Q: What does r²SCAN0+SOC give for orthorhombic magnesium metasilicate perovskite?
A: The calculated smallest direct gap is 9.825 eV.
Experiment gives MgSiO3 (enstatite, Pbca) a band gap of 8.8 eV (300 K, normal-incidence specular reflectance).

Q: What does DD-RSH-CAM give for ZnMgTe2 (#115)?
A: The calculated smallest direct gap is 2.764 eV.

Task: estimate the SOGGA11-X result for Be2K2PAs (#187).
Answer: calculated smallest direct gap 3.221 eV

Q: What does r²SCAN+SOC give for HgMgTe2 (#31) (at 3 GPa)?
A: The calculated smallest direct gap is 1.016 eV.

Q: What does hybrid DFT (HSE06) give for ThAg2K2S4 (#12)?
A: The calculated smallest direct gap is 2.445 eV.

Task: estimate the GW (G₀W₀@HSE06) result for HfBaN2O8 (#12).
Answer: calculated smallest direct gap 6.386 eV

Q: What does CAM-B3LYP give for zinc silicon nitride (#160)?
A: The calculated smallest direct gap is 5.386 eV.

Q: What does AM05 give for rubidium silicide (#189)?
A: The calculated smallest direct gap is 1.168 eV.

Task: estimate the DFT-PBEsol result for Mg4RbPAs2 (#123) (on the lattice of CsMg4PAs2).
Answer: calculated smallest direct gap 1.365 eV

Q: What does DFT-PBEsol give for ScInCu2O4 (#10)?
A: The calculated smallest direct gap is 1.419 eV.

Task: estimate the DD-RSH-CAM+SOC result for Tl4NaBr3I2 (#12).
Answer: calculated smallest direct gap 3.769 eV

Q: What does BLYP give for K3In2Br5 (I4/mmm) (+1.12% shear strain between [110] and [001])?
A: The calculated smallest direct gap is 2.219 eV.